tetragonal TaNb<sub>2</sub>WRu<sub>2</sub> in P4mm, substitutional hafnium impurity at the tantalum site, 1 in 4 by GGA-PBEsol -> ΔE<sub>sub</sub> -0.43 eV
orthorhombic In<sub>3</sub>Ga<sub>2</sub>As<sub>4</sub>Sb in Imm2, (100) slab, 4.2 Å film by MACE-MPA-0 (machine-learned potential) -> surface energy per unit area 0.39 J m-2
hexagonal NaBeSb in P6<sub>3</sub>/mmc, substitutional boron impurity at the beryllium site, under -1.6% of biaxial strain in the (0001) plane, 1 in 8 by PBEsol+D3 (remark: doubtful: the moment doesn't fit the electron count, so bands are partly filled on this k-mesh) -> theoretical widest DOS gap near the Fermi level E<sub>F</sub> 0.238 eV, theoretical energy gap between occupied and unoccupied states 0.000 eV
tetragonal lead zirconate titanate 50/50 in P4mm by GGA-PBE -> lattice parameter a 4.002 Å, c-axis length 8.911 Å
MgHgI4 in P21/m, sheet, 1 layer by MS2 -> hole eff. mass (directional harmonic avg.) 0.764 m0
trigonal In<sub>2</sub>GaAs<sub>3</sub> in P3m1, (11-20) slab, 8.4 Å film by GGA-PBE -> CBM depth below vacuum 3.94 eV
trigonal In<sub>4</sub>Se<sub>3</sub>S in P3m1, substitutional bismuth impurity at the selenium site (site 2 of 3), 8.33% Bi by HSE03 -> theoretical widest DOS gap near the Fermi level E<sub>F</sub> 0.559 eV, theoretical energy gap between occupied and unoccupied states 0.000 eV
TiPtSi2 in Pmc21, (010) surface, 6.6 Å film by optB86b-vdW -> WF 5.02 eV
magnesium metasilicate ilmenite, (11-20) slab, 9.4 Å film by r²SCAN -> CBM depth below vacuum 2.58 eV
rhombohedral Li<sub>2</sub>NbBiO<sub>6</sub> in R-3, (11-20) slab, 10.5 Å film by HSE06@PBE -> theoretical energy gap 2.19 eV
cubic perovskite potassium zinc trifluoride in Pm-3m by GGA-PBE -> static dielectric constant ε<sub>0</sub> 10.1 [measured: static permittivity 8.85]
orthorhombic LaAu in Cmcm, (010) slab, 22.7 Å film by vdW-DF -> surface energy per unit area 0.94 J m-2
trigonal PdNi<sub>2</sub> in P-3m1, (10-10) slab, 11.4 Å film by r²SCAN -> total magnetic moment per atom 0.63 Bohr magnetons per atom
monoclinic HfTaC<sub>2</sub> in Cm, substitutional nitrogen impurity at the carbon site (site 1 of 6), 8.33% N by r²SCAN -> lattice parameter a 16.68 Å, unit-cell edge length b 3.206 Å, c-axis length 5.564 Å, average of the 6 shortest interatomic distances from the doping site 2.282 Å, volume change per atom -0.384 %
ScVC2 in R-3m, (11-20) surface, 6.1 Å film by GGA-PBE -> near-Fermi-level density of states (DOS, window half-width ≈ 0.2 eV) 0.254 states/eV per atom
Mg2ZnO3 in P-3m1, Cl substituting for O (next to 3 Mg and 3 Zn), 1 in 12 by PBEsol+D3(BJ) (remark: doubtful) -> total spin moment m<sub>s</sub> of the cell 0.052 μB, max. atomic spin moment m<sub>s</sub> 0.006 μB
HfZr2TiO8 in P2, As substituting for O (site 4 of 4), 4.17% As by GGA-PBEsol (remark: doubtful) -> total spin moment m<sub>s</sub> of the cell 1 μB
vanadium(IV) oxide(R) by revPBE -> near-Fermi-level density of states (DOS, window half-width ≈ 0.2 eV) 0.470 states/eV per atom, spin polarization near E<sub>F</sub> 96.22 %, max. atomic spin moment m<sub>s</sub> 1.029 μB
rhombohedral In<sub>3</sub>GaAlP<sub>5</sub> in R3m by GGA-PBEsol -> formation energy from the elements -0.29 eV/atom
Hf<sub>2</sub>PSeSCl, atomically thin sheet by GGA-PBE (remark: doubtful: it includes the strain energy of another functional's geometry) -> mixing energy relative to isostructural Hf<sub>2</sub>PS<sub>2</sub>Cl and Hf<sub>2</sub>PSe<sub>2</sub>Cl sheets -1.156 meV per atom
rutile germanium oxide in P4<sub>2</sub>/mnm by GGA-PBEsol -> lattice parameter a 4.426 Å, c-axis length 2.887 Å, crystal density 6.144 g/cm³, mean nearest-neighbour distance 1.885 Å, minimum atomic pair distance r<sub>min</sub> 1.885 Å [measured: a = 4.395, c = 2.852 Å (argutite (tetragonal)), density 6.239 g/cm³ (α, tetragonal, 293 K)]
tetragonal InAlBi<sub>2</sub> in P-4m2, substitutional gallium impurity at the aluminum site, 1 in 8 by SevenNet-l3i5+D3(BJ) (machine-learned potential) -> ΔE<sub>sub</sub> -0.16 eV
monoclinic InAlS<sub>3</sub> in Cm by PET-OMat-S+D3(BJ) (machine-learned potential) -> V/N 20.5 A^3/atom
cubic Al<sub>4</sub>Sb<sub>3</sub>As in P-43m, substitutional zinc impurity at the aluminum site, 1 in 16 by GGA-PBEsol (remark: doubtful) -> ΔE<sub>sub</sub> 0.60 eV